Computed values

* Y4PSe2S [P2/m]: r2SCAN elastic constant (C11) 153 GPa, elastic constant (C12) 44.3 GPa, elastic constant (C13) 59.6 GPa, elastic constant (C22) 157 GPa, elastic constant (C23) 60.0 GPa, elastic constant (C33) 137 GPa
* V2NiTe2O10 [P-1]: r2SCAN+U elastic constant (C24) -4.0 GPa, elastic constant (C25) 9.5 GPa, elastic constant (C26) 20.0 GPa, elastic constant (C34) -13.0 GPa, elastic constant (C35) 12.3 GPa, elastic constant (C36) -5.9 GPa
* Zn4Rh2Mg3 [C2/m]: r2SCAN elastic constant (C11) 173 GPa, elastic constant (C12) 85.7 GPa, elastic constant (C13) 61.8 GPa, elastic constant (C22) 119 GPa, elastic constant (C23) 97.6 GPa, elastic constant (C33) 143 GPa
* AgAuZn4 [C2/m]: r2SCAN elastic constant (C44) 55.8 GPa, elastic constant (C55) 1.1 GPa, elastic constant (C66) 60.6 GPa, elastic constant (C15) 4.4 GPa, elastic constant (C25) -4.4 GPa, elastic constant (C35) -1.3 GPa
* Au2IrSc8 [C2/m]: r2SCAN elastic constant (C44) 55.2 GPa, elastic constant (C55) 28.0 GPa, elastic constant (C66) 52.0 GPa, elastic constant (C15) -7.4 GPa, elastic constant (C25) 0.4 GPa, elastic constant (C35) -1.4 GPa
* Pt2Ga [Pmma]: r2SCAN elastic constant (C44) 91.3 GPa, elastic constant (C55) 54.6 GPa, elastic constant (C66) 91.0 GPa
* AgTl2I3 [R-3]: r2SCAN+rVV10 elastic constant (C11) 33.5 GPa, elastic constant (C12) 15.1 GPa, elastic constant (C13) 15.3 GPa, elastic constant (C33) 45.5 GPa, elastic constant (C44) 7.7 GPa, elastic constant (C14) -1.2 GPa
* TaCs2SBr5 [I4mm]: r2SCAN+rVV10 elastic constant (C11) 32.0 GPa, elastic constant (C12) 5.8 GPa, elastic constant (C13) 10.9 GPa, elastic constant (C33) 22.4 GPa, elastic constant (C44) 10.2 GPa, elastic constant (C66) 4.8 GPa